Calculated properties

Crystal  Symmetry  Case  Method  Result
CuNb$_2$Se$_6$  -  2D sheet  hybrid DFT (HSE06)  work function φ 5.3 eV
Ba5Se4Te  Immm  (100) surface, 7.0 Å film  r2SCAN+D3(BJ)-ATM  electron affinity (EA) 2.3 eV